formula	theory	remark	0 K thermochemical threshold energy [eV]
gas-phase dissociative ionization e⁻ + AlMe(OH2) → AlMe + H2O⁺ + 2 e⁻	ωB97M-V//ωB97X-D3(BJ)	not checked against measurements	12.76
gas-phase dissociative ionization e⁻ + Ru(EtCp)Et → Ru(EtCp)⁺ + C2H5 + 2 e⁻	r2SCAN-D4//ωB97X-D3(BJ)	not checked against measurements	8.62